First-principles data

hexagonal ThRuC6 in P6/mmm, #191; r2SCAN+rVV10; E_form: -0.07 eV atom⁻¹
rhombohedral RhTe8 in R-3, #148; r2SCAN+rVV10; E_form: 0.02 eV atom⁻¹
Ca2Cr5O10 in C2/m; r2SCAN+U; E_form: -2.57 eV atom⁻¹
rhombohedral K2Li3AsTe in R-3m, #166; r²SCAN; E_form: -0.59 eV atom⁻¹
cubic WIrGa in F-43m, #216; PBE; E_form: -0.18 eV atom⁻¹
orthorhombic Rb2NaFe3O6 in I212121, #24; r²SCAN; E_form: -1.75 eV atom⁻¹
cubic TiFeBeSi in F-43m, #216; r²SCAN; E_form: -0.37 eV atom⁻¹
double perovskite Ba2MnWO6 in Fm-3m, #225; PBE+U; E_form: -2.72 eV atom⁻¹